Calculated properties

Within HSE06 ΔSCF on r2SCAN geometries, S_O-F_O in monoclinic hafnium oxide (space group P21/c, monoclinic) (charge +1, on the O site with 3 Hf at 2.04 to 2.14 Å, atom: Hf with 5 O at 2.07 to 2.16 Å, 1 F at 2.32 Å and 1 S at 2.38 Å, 2.3 Å from the defect) (remark: such values missed their lab check, which had only other elements; the frozen core may make Hf's shifts 10 to 20% too large) is found to have a change in hafnium 4f binding energy from its perfect-crystal value of 0.20 eV. Within r2SCAN ΔSCF on HSE06 geometries, a Hf atom (bonded to 6 O at 2.00 to 2.67 Å and 1 H at 2.15 Å; bonded to the added H; 1.2 Å into the monoclinic HfO2 from the interface) at an O vacancy with added 2 H (charge +2; 0.1 Å into the monoclinic HfO2 from the interface) in a stack of monoclinic HfO2(001) film on an amorphous SiO2 substrate (remark: atoms' shifts narrowly missed their lab check; one small model of the interface; the frozen core made Hf's shifts 21% too large in test molecules) is found to have a Hf 4f core-level shift relative to the mean binding energy inside the defect-free monoclinic HfO2 of 1.24 eV.